Relaxed structures from a DFT study of these cases:
- C on Ga's site with added H near the interface of Al2O3 on GaN(0001)
- C on Ga's site near the interface of Al2O3 on GaN(0001)

They can include metastable forms and reference structures, such as a clean host or a free molecule. Learned potentials proposed many of the starting structures, and made any amorphous part.

A periodic cell (Al52CGa74H5N75O79, charge +1, net moment 1 μB), relaxed in r2SCAN:
286
Lattice="11.4785 0 0 -0.4415 11.47 0 -0.3313 -0.3754 23.6772" pbc="T T T"
N 7.874 5.505 0.049
N 0.805 10.096 0.047
N 8.755 2.464 0.124
N 2.53 4.016 0.092
N 10.964 4.792 0.147
N 6.557 0.183 0.235
N 0.345 1.694 0.206
N 4.755 6.272 0.176
N 6.979 8.559 0.158
N 3.915 9.371 0.191
N 1.689 7.07 0.263
N 10.056 7.837 0.301
N 9.168 10.894 0.293
Ga 5.176 1.495 0.666
Ga 2.166 2.205 0.709
Ga 7.367 3.747 0.679
Ga 2.558 10.637 0.742
Ga 10.487 3.014 0.789
Ga 4.321 4.475 0.755
Ga 1.234 5.255 0.82
Ga 9.585 6.013 0.82
Ga 6.565 6.756 0.774
Ga 3.488 7.58 0.821
Ga 0.351 8.367 0.841
Ga 5.685 9.837 0.817
Ga 10.978 11.343 0.806
Ga 8.318 0.738 0.863
Ga 8.699 9.09 0.898
N 5.211 1.459 2.66
N 2.114 2.219 2.689
N 10.522 2.976 2.749
N 7.416 3.741 2.685
N 4.314 4.5 2.723
N 6.54 6.795 2.739
N 2.562 10.64 2.714
N 8.315 0.697 2.797
N 1.236 5.287 2.771
N 9.629 6.031 2.78
N 3.439 7.57 2.765
N 0.365 8.348 2.784
N 8.745 9.1 2.831
N 5.672 9.867 2.756
N 10.97 11.38 2.757
Ga 3.456 0.965 3.322
Ga 5.657 3.233 3.33
Ga 3.896 9.364 3.349
Ga 6.527 0.196 3.362
Ga 0.365 1.693 3.387
Ga 8.741 2.495 3.383
Ga 2.555 3.994 3.37
Ga 10.953 4.756 3.407
Ga 7.852 5.511 3.369
Ga 4.77 6.284 3.358
Ga 1.674 7.069 3.42
Ga 10.081 7.816 3.419
Ga 6.971 8.575 3.403
Ga 0.82 10.127 3.399
Ga 9.204 10.891 3.424
N 6.544 0.194 5.317
N 3.458 0.985 5.278
N 8.756 2.477 5.345
N 5.662 3.254 5.294
N 2.534 4.008 5.338
N 7.863 5.533 5.327
N 4.757 6.304 5.317
N 6.981 8.589 5.348
N 3.906 9.36 5.298
N 0.357 1.654 5.377
N 10.951 4.743 5.369
N 1.645 7.089 5.396
N 10.099 7.828 5.394
N 0.845 10.128 5.357
N 9.226 10.879 5.397
Ga 5.222 1.477 5.933
Ga 4.319 4.513 5.926
Ga 3.438 7.588 5.948
Ga 5.662 9.881 5.948
Ga 2.624 10.669 5.893
Ga 8.312 0.688 5.969
Ga 2.117 2.216 5.972
Ga 10.524 2.95 6.002
Ga 7.424 3.752 5.96
Ga 1.222 5.292 6.007
Ga 9.624 6.029 5.979
Ga 6.53 6.801 5.954
Ga 0.358 8.405 6.048
Ga 8.743 9.087 5.992
Ga -0.477 11.328 6.052
N 2.752 10.73 7.817
N 8.318 0.666 7.925
N 5.223 1.496 7.879
N 2.087 2.214 7.936
N 7.433 3.748 7.914
N 4.298 4.523 7.873
N 9.616 6.018 7.933
N 6.517 6.81 7.902
N 3.4 7.608 7.899
N 8.724 9.069 7.941
N 5.661 9.897 7.896
N 10.554 2.883 7.969
N 1.188 5.352 7.984
N 0.282 8.613 8.123
N -0.41 11.077 8.136
H 1.81 10.447 8.154
Ga 5.644 3.267 8.511
Ga 2.545 4.022 8.54
Ga 4.737 6.311 8.493
Ga 6.946 8.606 8.531
Ga 3.915 9.369 8.518
Ga 6.517 0.218 8.557
Ga 3.481 1.017 8.555
Ga 8.745 2.447 8.562
Ga 10.903 4.728 8.597
Ga 7.831 5.536 8.57
Ga 1.654 7.168 8.623
Ga 9.996 7.787 8.627
Ga 9.138 10.832 8.618
Ga 0.391 1.58 8.669
C 0.329 9.942 8.784
N 0.599 10 10.236
N 5.594 3.259 10.44
N 4.73 6.332 10.413
N 3.795 9.382 10.444
N 6.434 0.263 10.504
N 3.361 0.943 10.494
N 8.712 2.449 10.495
N 2.564 3.99 10.493
N 7.77 5.535 10.53
N 6.918 8.671 10.46
N 9.126 10.876 10.546
N 0.312 1.613 10.632
N 10.845 4.739 10.566
N 1.65 7.059 10.58
N 9.986 7.739 10.559
Ga 1.191 5.227 11.01
Ga 7.359 3.719 11.055
Ga 4.342 4.568 11.076
Ga 6.46 6.869 11.084
Ga 3.451 7.605 11.101
Ga 8.691 9.101 11.128
Ga 5.571 9.942 11.077
Ga 2.462 10.622 11.065
Ga 8.216 0.678 11.204
Ga 5.098 1.531 11.179
Ga 2.091 2.223 11.178
Ga 10.448 2.923 11.157
Ga 0.247 8.221 11.232
Ga -0.595 11.261 11.239
Ga 9.487 6 11.3
H 8.234 0.6 12.733
O 1.099 5.018 12.835
O 6.531 7.392 12.843
O 7.289 3.352 12.872
O 4.761 4.798 12.911
O 3.844 7.53 12.892
O 9.022 8.932 12.935
O 5.259 10.033 12.878
O 4.692 1.97 12.958
O 1.819 2.441 12.999
O -0.239 10.602 12.967
O 2.478 10.803 12.959
O 10.387 2.999 13.084
O 8.996 6.114 13.147
O 0.186 7.821 13.13
Al 8.085 7.644 13.681
Al 5.59 3.323 13.754
Al 0.521 3.568 13.792
Al 5.247 8.428 13.817
Al 8.712 2.909 13.89
Al 4.015 6.087 13.915
Al 0.829 6.366 13.936
Al 4.059 10.953 13.948
Al 10.532 9.145 14.064
Al 1.096 11.082 14.22
Al 2.907 2.352 14.421
O 8.661 1.333 14.74
O -0.283 5.216 14.834
O 2.416 6.196 14.757
Al 9.339 5.736 14.926
O 6.933 8.636 14.854
O 5.558 0.475 14.989
O 4.126 3.587 14.979
O 4.187 9.456 14.967
O 0.417 0.747 15.097
O 3.107 0.655 15.083
O 5.05 6.887 15.069
O 9.648 7.623 15.098
O 6.656 2.978 15.219
O 8.966 4.023 15.182
O 0.686 9.588 15.186
O 9.434 10.242 15.18
O 1.413 3.085 15.319
Al 10.147 0.495 15.35
Al 7.039 1.172 15.583
O 7.51 5.955 15.634
Al 7.957 9.643 15.929
Al 6.481 7.33 16.128
Al 7.454 4.226 16.286
Al 4.541 0.833 16.492
Al 2.418 6.498 16.505
Al 0.654 1.966 16.596
Al -0.162 5.084 16.644
O 7.275 11.102 16.555
Al 4.332 3.957 16.707
Al 4.057 9.171 16.66
O 10.36 1.446 16.809
O 2.583 8.221 16.838
O 9.716 5.83 16.944
O 0.734 6.531 16.887
Al 0.962 9.085 16.864
Al 9.611 7.617 17.032
O 7.961 8.276 17.071
O 6.167 1.441 17.202
O 3.819 2.346 17.248
O 5.913 4.523 17.354
O 3.217 5.207 17.402
O 5.32 8.074 17.351
O 10.751 8.923 17.421
O 0.019 3.557 17.48
O 3.984 10.764 17.463
O 8.511 3.817 17.764
Al 9.585 2.46 18.002
Al 7.167 0.372 18.078
O 1.533 1.371 18.071
O 1.547 9.85 18.455
O 8.519 1.194 18.743
Al 9.058 5.358 18.691
Al 3.3 2.314 18.941
O 9.694 7.223 18.988
Al 5.07 7.688 19.066
Al 10.277 9.324 19.109
Al 1.541 -0.023 19.188
Al 5.889 4.64 19.184
O 2.14 3.67 19.339
O 5.917 10.808 19.255
O -0.623 11.035 19.308
Al 0.317 3.486 19.377
O 10.718 4.971 19.415
Al 2.929 5.32 19.372
O 4.648 6.016 19.408
O 3.745 8.825 19.429
O 8.687 10.13 19.363
Al 4.102 10.664 19.367
O 10.585 2.206 19.485
O 1.675 6.644 19.453
O 3.394 0.61 19.6
Al 1.94 8.451 19.644
Al 9.874 0.518 19.685
O 4.807 3.271 19.656
O 7.533 5.205 19.7
Al -0.198 6.672 19.81
O 6.498 8.104 19.941
Al 7.118 9.695 19.873
O 0.109 8.507 20.072
O 1.585 -0.277 21.137
O 0.541 3.641 21.311
O 3.05 5.138 21.302
O 3.982 10.631 21.33
O 9.333 0.64 21.419
O 6.74 2.096 21.351
Al 5.242 2.947 21.549
O 5.808 4.777 21.535
O 2.038 8.652 21.471
O 3.412 2.295 21.565
O 8.973 3.864 21.588
Al 7.607 5.135 21.645
O 10.781 6.316 21.554
O 7.25 9.764 21.644
Al 3.167 0.467 21.677
O 8.027 6.923 21.728
O 4.834 7.646 21.749
O 10.037 9.267 21.754
Al 0.48 9.599 21.769
Al 8.355 2.141 21.909
Al 2.239 3.649 21.874
Al 10.615 4.523 21.941
Al 6.638 8.073 21.891
Al 4.481 5.9 21.988
Al 3.665 9.008 22.008
Al 9.634 7.529 22.149
Al 8.774 10.484 22.148
H 6.27 -0.218 22.891
H -0.013 1.298 22.862
H 1.351 6.718 22.919
N 3.101 0.523 23.66
N 5.272 2.877 23.657

A periodic cell (Al52CGa74H5N75O79, charge +2), relaxed in r2SCAN:
286
Lattice="11.4785 0 0 -0.4415 11.47 0 -0.3313 -0.3754 23.6772" pbc="T T T"
N 7.855 5.501 0.046
N 0.795 10.093 0.047
N 8.739 2.461 0.123
N 2.525 4.009 0.087
N 10.95 4.788 0.137
N 0.337 1.693 0.205
N 4.745 6.272 0.176
N 6.958 8.563 0.166
N 3.902 9.372 0.196
N 6.539 0.177 0.255
N 1.683 7.066 0.259
N 10.037 7.837 0.301
N 9.156 10.896 0.293
Ga 5.158 1.49 0.679
Ga 2.16 2.199 0.706
Ga 7.352 3.742 0.676
Ga 2.544 10.634 0.745
Ga 10.473 3.011 0.777
Ga 4.312 4.475 0.752
Ga 1.223 5.246 0.799
Ga 9.568 6.006 0.802
Ga 6.553 6.757 0.774
Ga 3.481 7.583 0.821
Ga 0.337 8.359 0.827
Ga 5.662 9.833 0.838
Ga 10.966 11.342 0.8
Ga 8.302 0.735 0.862
Ga 8.679 9.095 0.89
N 5.181 1.448 2.684
N 2.112 2.209 2.69
N 10.503 2.973 2.738
N 7.393 3.733 2.685
N 4.305 4.504 2.723
N 1.223 5.266 2.745
N 6.526 6.8 2.744
N 2.534 10.632 2.723
N 8.293 0.693 2.8
N 9.603 6.014 2.757
N 3.433 7.581 2.769
N 0.344 8.327 2.77
N 8.716 9.107 2.825
N 5.634 9.865 2.788
N 10.955 11.382 2.753
Ga 3.429 0.943 3.348
Ga 5.636 3.226 3.33
Ga 6.509 0.194 3.373
Ga 0.356 1.702 3.362
Ga 8.723 2.492 3.372
Ga 2.549 3.988 3.354
Ga 10.938 4.755 3.381
Ga 7.83 5.504 3.358
Ga 4.758 6.288 3.357
Ga 1.671 7.043 3.376
Ga 10.041 7.801 3.371
Ga 6.947 8.581 3.411
Ga 3.854 9.374 3.388
Ga 0.79 10.107 3.377
Ga 9.19 10.893 3.414
N 6.529 0.193 5.336
N 3.413 0.938 5.336
N 0.357 1.688 5.347
N 8.738 2.475 5.339
N 5.633 3.236 5.301
N 2.541 4.002 5.322
N 10.936 4.749 5.348
N 7.827 5.522 5.32
N 4.747 6.319 5.323
N 1.659 7.033 5.33
N 10.03 7.796 5.328
N 0.77 10.069 5.337
N 6.951 8.614 5.367
N 3.825 9.393 5.379
N 9.227 10.892 5.401
Ga 5.192 1.459 5.937
Ga 7.398 3.741 5.948
Ga 4.315 4.523 5.92
Ga 6.52 6.813 5.95
Ga 3.409 7.581 5.948
Ga 0.316 8.28 5.92
Ga 8.304 0.687 5.968
Ga 2.112 2.234 5.969
Ga 10.504 2.964 5.968
Ga 1.217 5.261 5.979
Ga 9.589 6.013 5.955
Ga 8.739 9.095 5.968
Ga 5.613 9.893 5.967
Ga 2.473 10.652 5.976
Ga -0.465 11.373 5.991
N 8.358 0.652 7.932
N 5.193 1.462 7.892
N 2.116 2.27 7.937
N 10.519 2.947 7.94
N 7.411 3.736 7.906
N 4.322 4.555 7.872
N 9.571 5.997 7.918
N 6.528 6.85 7.903
N 3.377 7.618 7.912
N 0.264 8.139 7.874
N 8.763 9.105 7.932
N 5.55 9.922 7.924
N 1.202 5.265 7.967
N 2.227 10.729 8.03
N -0.195 11.314 8.048
H 0.455 9.065 8.228
Ga 5.634 3.266 8.507
Ga 2.587 4.04 8.544
Ga 4.756 6.347 8.493
Ga 6.939 8.656 8.521
Ga 6.533 0.218 8.57
Ga 3.456 1.067 8.601
Ga 8.737 2.458 8.552
Ga 10.89 4.759 8.585
Ga 7.807 5.531 8.556
Ga 1.664 7.035 8.587
Ga 9.991 7.747 8.585
Ga 3.776 9.392 8.566
Ga 9.258 10.852 8.599
Ga 0.391 1.785 8.658
C 0.971 10.797 8.726
N 0.906 10.512 10.03
N 5.629 3.296 10.432
N 4.753 6.373 10.414
N 6.496 0.288 10.515
N 3.446 1.024 10.524
N 8.74 2.479 10.486
N 2.61 4.029 10.503
N 7.782 5.562 10.519
N 10.032 7.776 10.546
N 6.973 8.711 10.452
N 3.834 9.413 10.477
N 9.23 10.901 10.514
N 0.347 1.718 10.622
N 10.862 4.786 10.566
N 1.672 7.08 10.586
Ga 1.219 5.211 11.036
Ga 7.384 3.743 11.057
Ga 4.386 4.604 11.084
Ga 6.487 6.91 11.077
Ga 3.479 7.635 11.122
Ga 8.743 9.147 11.124
Ga 5.625 9.968 11.089
Ga 2.584 10.709 11.114
Ga -0.063 -0.139 11.187
Ga 8.288 0.7 11.186
Ga 5.176 1.576 11.196
Ga 2.14 2.269 11.203
Ga 10.46 2.971 11.17
Ga 9.478 6.001 11.305
Ga 0.216 7.968 11.4
H 8.365 0.574 12.711
O 6.561 7.421 12.833
O 7.308 3.359 12.867
O 4.798 4.809 12.916
O 1.107 5.006 12.856
O 3.863 7.54 12.906
O 9.075 8.927 12.923
O 5.293 10.048 12.886
O -0.14 10.529 12.86
O 4.751 1.969 12.965
O 1.847 2.445 13.019
O 2.532 10.831 12.981
O 10.391 3.004 13.086
O 9.015 6.121 13.146
O 0.205 7.749 13.234
Al 8.111 7.661 13.688
Al 5.61 3.329 13.768
Al 0.521 3.547 13.812
Al 5.276 8.442 13.829
Al 8.715 2.914 13.898
Al 4.056 6.092 13.924
Al 0.865 6.3 14.031
Al 4.101 10.967 13.967
Al 10.549 9.143 14.099
Al 1.123 11.089 14.207
Al 2.91 2.36 14.464
O 8.658 1.333 14.732
O 2.471 6.16 14.777
O -0.281 5.162 14.852
Al 9.342 5.734 14.941
O 6.96 8.649 14.853
O 5.568 0.49 15.012
O 0.404 0.753 15.026
O 4.14 3.593 14.986
O 4.216 9.467 14.975
O 3.108 0.662 15.105
O 5.086 6.904 15.065
O 9.648 7.627 15.1
O 6.67 2.985 15.225
O 8.967 4.024 15.19
O 0.681 9.602 15.176
O 9.443 10.252 15.163
Al 10.146 0.507 15.337
O 1.421 3.078 15.337
Al 7.049 1.184 15.602
O 7.524 5.961 15.643
Al 7.97 9.657 15.938
Al 6.503 7.342 16.14
Al 7.46 4.231 16.3
Al 4.55 0.838 16.514
Al 2.446 6.502 16.519
Al 0.662 1.963 16.602
O 7.292 11.115 16.562
Al 4.341 3.96 16.72
Al -0.156 5.08 16.664
Al 4.071 9.179 16.669
O 10.374 1.448 16.795
O 0.743 6.545 16.81
O 2.592 8.23 16.822
O 9.727 5.833 16.946
Al 0.968 9.085 16.86
Al 9.612 7.617 17.047
O 7.968 8.287 17.075
O 6.177 1.451 17.218
O 3.824 2.352 17.256
O 5.92 4.53 17.362
O 3.221 5.205 17.416
O 5.327 8.073 17.356
O 10.755 8.924 17.416
O 0.026 3.553 17.491
O 3.993 10.768 17.472
O 8.524 3.818 17.768
Al 9.603 2.462 18.001
Al 7.176 0.377 18.091
O 1.539 1.352 18.052
O 1.547 9.844 18.449
O 8.535 1.198 18.74
Al 9.057 5.356 18.7
Al 3.314 2.317 18.954
O 9.693 7.223 18.985
Al 5.069 7.689 19.073
Al 10.281 9.332 19.108
Al 1.546 -0.026 19.184
Al 5.888 4.644 19.196
O 2.141 3.663 19.345
O 5.922 10.812 19.261
O -0.62 11.037 19.303
Al 0.321 3.488 19.389
O 10.722 4.976 19.412
Al 2.927 5.319 19.379
O 4.645 6.018 19.417
O 1.666 6.645 19.429
O 3.743 8.826 19.427
O 8.689 10.131 19.366
Al 4.108 10.665 19.377
O 10.598 2.203 19.486
O 3.395 0.608 19.601
Al 1.939 8.452 19.644
Al 9.881 0.52 19.691
O 4.807 3.272 19.659
O 7.532 5.208 19.703
Al -0.203 6.677 19.82
O 6.496 8.105 19.946
Al 7.12 9.695 19.878
O 0.107 8.508 20.073
O 1.585 -0.282 21.135
O 0.535 3.646 21.312
O 3.039 5.142 21.302
O 3.98 10.629 21.335
O 9.331 0.642 21.42
O 6.73 2.089 21.352
O 5.798 4.773 21.533
O 2.034 8.646 21.471
O 3.409 2.292 21.562
Al 5.237 2.941 21.553
O 8.962 3.862 21.584
Al 7.597 5.135 21.648
O 10.768 6.317 21.554
O 7.245 9.765 21.649
Al 3.163 0.463 21.679
O 8.013 6.924 21.734
O 4.826 7.647 21.751
O 10.031 9.268 21.755
Al 0.475 9.597 21.767
Al 8.345 2.138 21.907
Al 2.235 3.646 21.871
Al 10.604 4.522 21.935
Al 6.626 8.077 21.896
Al 4.473 5.901 21.987
Al 3.659 9.008 22.013
Al 9.621 7.532 22.148
Al 8.769 10.486 22.148
H 6.246 -0.23 22.91
H -0.016 1.297 22.86
H 1.357 6.719 22.915
N 3.091 0.517 23.663
N 5.259 2.869 23.663

A periodic cell (Al52CGa74H5N75O79, charge +1, net moment 1 μB), relaxed in r2SCAN:
286
Lattice="11.4785 0 0 -0.4415 11.47 0 -0.3313 -0.3754 23.6772" pbc="T T T"
N 7.854 5.498 0.043
N 0.793 10.09 0.042
N 8.738 2.458 0.118
N 2.524 4.006 0.086
N 10.949 4.786 0.129
N 0.337 1.69 0.199
N 4.745 6.269 0.173
N 6.958 8.56 0.161
N 3.902 9.369 0.193
N 6.538 0.174 0.25
N 1.684 7.064 0.254
N 10.037 7.834 0.296
N 9.154 10.892 0.29
Ga 5.157 1.487 0.68
Ga 2.159 2.195 0.706
Ga 7.351 3.739 0.674
Ga 2.543 10.63 0.745
Ga 10.473 3.009 0.772
Ga 4.311 4.472 0.752
Ga 1.222 5.243 0.797
Ga 9.568 6.003 0.8
Ga 6.552 6.754 0.774
Ga 3.481 7.58 0.82
Ga 0.337 8.356 0.825
Ga 5.662 9.83 0.837
Ga 10.965 11.339 0.798
Ga 8.302 0.733 0.86
Ga 8.679 9.09 0.89
N 5.183 1.445 2.68
N 2.114 2.205 2.685
N 10.504 2.97 2.73
N 7.394 3.729 2.68
N 4.307 4.5 2.719
N 1.224 5.263 2.74
N 6.528 6.796 2.739
N 2.535 10.629 2.718
N 10.956 11.378 2.748
N 8.294 0.69 2.795
N 9.605 6.011 2.752
N 3.435 7.577 2.765
N 0.346 8.325 2.764
N 8.718 9.103 2.82
N 5.636 9.861 2.783
Ga 5.637 3.223 3.333
Ga 6.511 0.191 3.375
Ga 3.43 0.939 3.351
Ga 0.357 1.699 3.364
Ga 8.725 2.489 3.372
Ga 2.55 3.984 3.355
Ga 10.939 4.751 3.381
Ga 7.832 5.501 3.358
Ga 4.76 6.284 3.359
Ga 1.671 7.04 3.378
Ga 10.045 7.798 3.374
Ga 6.95 8.577 3.412
Ga 3.856 9.37 3.389
Ga 0.791 10.104 3.38
Ga 9.191 10.89 3.415
N 6.531 0.189 5.332
N 3.418 0.935 5.33
N 0.36 1.686 5.34
N 8.741 2.471 5.334
N 5.637 3.233 5.299
N 2.545 3.996 5.317
N 10.939 4.745 5.34
N 7.832 5.519 5.315
N 4.751 6.313 5.319
N 1.661 7.03 5.327
N 10.038 7.793 5.325
N 0.774 10.067 5.332
N 6.955 8.608 5.363
N 3.83 9.388 5.37
N 9.227 10.888 5.391
Ga 5.194 1.455 5.942
Ga 4.317 4.518 5.926
Ga 0.323 8.28 5.934
Ga 8.308 0.683 5.97
Ga 2.115 2.228 5.976
Ga 10.509 2.961 5.972
Ga 7.403 3.739 5.952
Ga 1.22 5.256 5.982
Ga 9.595 6.01 5.958
Ga 6.525 6.808 5.953
Ga 3.413 7.577 5.951
Ga 8.745 9.09 5.973
Ga 5.616 9.887 5.969
Ga 2.478 10.647 5.983
Ga -0.464 11.37 5.997
N 8.364 0.648 7.928
N 5.201 1.462 7.893
N 2.122 2.263 7.938
N 10.521 2.947 7.937
N 7.417 3.734 7.904
N 4.325 4.549 7.873
N 9.58 5.993 7.91
N 6.536 6.843 7.9
N 3.385 7.609 7.904
N 0.278 8.144 7.881
N 8.771 9.1 7.927
N 5.555 9.916 7.921
N 1.206 5.253 7.955
N 2.252 10.736 8.008
N -0.21 11.333 8.023
H 0.48 9.068 8.242
Ga 5.641 3.264 8.512
Ga 4.762 6.343 8.496
Ga 6.949 8.652 8.522
Ga 6.54 0.213 8.568
Ga 3.461 1.053 8.609
Ga 8.743 2.453 8.555
Ga 2.589 4.031 8.555
Ga 10.895 4.755 8.588
Ga 7.82 5.53 8.564
Ga 1.672 7.019 8.599
Ga 10.003 7.74 8.605
Ga 3.771 9.389 8.561
Ga 9.277 10.849 8.594
Ga 0.392 1.777 8.662
C 0.978 10.828 8.713
N 0.927 10.61 10.018
N 5.639 3.293 10.435
N 4.771 6.365 10.414
N 6.984 8.706 10.448
N 6.505 0.277 10.51
N 3.459 1.015 10.534
N 8.742 2.47 10.488
N 2.613 4.013 10.511
N 7.799 5.555 10.523
N 10.048 7.75 10.541
N 3.834 9.402 10.473
N 9.244 10.895 10.508
N 0.35 1.725 10.628
N 10.865 4.773 10.562
N 1.69 7.025 10.564
Ga 1.216 5.217 11.031
Ga 7.395 3.744 11.061
Ga 4.387 4.598 11.08
Ga 6.503 6.903 11.074
Ga 3.464 7.614 11.107
Ga 8.779 9.122 11.102
Ga 5.628 9.954 11.075
Ga 2.573 10.689 11.124
Ga -0.054 -0.139 11.204
Ga 8.3 0.684 11.18
Ga 5.188 1.569 11.192
Ga 2.147 2.259 11.213
Ga 10.464 2.972 11.168
Ga 9.513 6.028 11.298
Ga 0.318 8.193 11.347
H 8.363 0.575 12.708
O 6.566 7.423 12.831
O 7.315 3.366 12.875
O 4.787 4.802 12.92
O 1.104 5.001 12.855
O 3.865 7.532 12.896
O 9.073 8.954 12.92
O 5.297 10.039 12.876
O -0.181 10.656 12.939
O 4.785 1.954 12.964
O 1.846 2.441 13.04
O 2.532 10.856 12.996
O 10.391 3.005 13.092
O 9.005 6.125 13.145
O 0.173 7.765 13.243
Al 8.123 7.678 13.674
Al 5.61 3.327 13.762
Al 0.516 3.559 13.811
Al 5.274 8.429 13.814
Al 8.722 2.914 13.898
Al 4.037 6.09 13.921
Al 4.114 10.958 13.947
Al 0.842 6.323 13.993
Al 10.571 9.161 14.065
Al 1.122 11.132 14.228
Al 2.883 2.382 14.5
O 8.658 1.335 14.739
O -0.294 5.184 14.849
O 2.446 6.171 14.774
Al 9.329 5.739 14.928
O 6.955 8.647 14.854
O 5.562 0.475 15.014
O 4.133 3.598 14.991
O 4.211 9.459 14.963
O 3.094 0.692 15.137
O 0.41 0.78 15.094
O 5.077 6.898 15.061
O 9.62 7.624 15.108
O 6.659 2.982 15.232
O 8.964 4.024 15.195
O 0.696 9.637 15.189
O 9.45 10.248 15.175
Al 10.144 0.503 15.35
O 1.398 3.109 15.359
Al 7.042 1.181 15.598
O 7.512 5.951 15.661
Al 7.973 9.652 15.933
Al 6.496 7.34 16.131
Al 7.456 4.227 16.304
Al 4.535 0.835 16.505
Al 2.423 6.493 16.517
Al 0.639 1.962 16.615
O 7.29 11.111 16.561
Al 4.341 3.962 16.723
Al -0.173 5.065 16.653
Al 4.06 9.169 16.654
O 10.349 1.43 16.824
O 2.575 8.225 16.826
O 0.739 6.501 16.875
Al 0.969 9.116 16.861
O 9.718 5.831 16.961
Al 9.607 7.616 17.032
O 7.962 8.29 17.084
O 6.165 1.442 17.216
O 3.817 2.355 17.258
O 5.916 4.522 17.373
O 3.226 5.21 17.419
O 5.317 8.069 17.351
O 10.761 8.914 17.418
O -0.012 3.543 17.503
O 3.981 10.759 17.464
O 8.511 3.815 17.778
Al 9.588 2.461 18.015
Al 7.168 0.372 18.086
O 1.527 1.372 18.081
O 1.549 9.855 18.457
Al 9.052 5.359 18.7
O 8.515 1.197 18.757
Al 3.294 2.315 18.949
O 9.693 7.232 18.997
Al 5.065 7.685 19.066
Al 10.272 9.315 19.107
Al 1.536 -0.023 19.196
Al 5.883 4.641 19.2
O 2.13 3.669 19.342
O 5.913 10.803 19.255
O -0.627 11.028 19.305
Al 0.31 3.481 19.391
O 10.709 4.97 19.434
Al 2.924 5.319 19.376
O 4.642 6.017 19.424
O 3.74 8.822 19.428
O 8.683 10.127 19.365
Al 4.098 10.661 19.365
O 10.583 2.197 19.502
O 1.669 6.645 19.451
O 3.392 0.607 19.602
Al 1.937 8.452 19.644
Al 9.87 0.51 19.688
O 4.796 3.271 19.663
O 7.528 5.21 19.707
Al -0.201 6.675 19.816
O 6.491 8.099 19.942
Al 7.114 9.689 19.871
O 0.109 8.51 20.075
O 1.579 -0.279 21.138
O 6.726 2.087 21.35
O 0.534 3.637 21.314
O 3.038 5.136 21.303
O 3.978 10.627 21.331
O 9.324 0.635 21.42
O 5.796 4.77 21.533
O 2.033 8.65 21.471
O 3.403 2.288 21.563
Al 5.231 2.939 21.55
O 8.958 3.859 21.584
Al 7.594 5.132 21.648
O 10.773 6.32 21.557
O 7.239 9.761 21.643
Al 3.162 0.46 21.677
O 8.012 6.922 21.733
O 4.824 7.645 21.751
O 10.026 9.265 21.751
Al 0.472 9.595 21.764
Al 8.342 2.134 21.902
Al 2.232 3.643 21.872
Al 10.602 4.522 21.924
Al 6.624 8.073 21.893
Al 4.471 5.898 21.983
Al 3.659 9.007 22.011
Al 9.62 7.529 22.145
Al 8.763 10.481 22.145
H 6.244 -0.232 22.906
H -0.015 1.294 22.855
H 1.356 6.716 22.91
N 3.091 0.513 23.66
N 5.257 2.866 23.66
